First-principles data

formula; space group; theory; result
Hf-Sn compound HfSn₂; Cmcm; DFT (PBEsol); atomic volume 22 Å³ per atom
La2CuSi; Pmmm; DFT (r2SCAN); "density of states N(E) averaged over approximately E_F ± 0.2 eV 0.668 states/eV per atom; orientationally averaged unscreened plasma frequency 3.649 eV; bulk resistivity × MFP, directional mean 19.61 10⁻¹⁶ Ω m²"